First-principles data

bare monoclinic HfO2(-111), C atom (bonded to H, 2 C and Co; one of 5 alike) of intact adsorbed CoCp(CO)2, coverage 0.76 per nm² | HSE06 ΔSCF on r²SCAN+rVV10 geometries (remark: not checked against measurements) | core-level C 1s binding-energy shift (relative to C bonded to H, 2 C and Co in gaseous CoCp(CO)2): -1.14 eV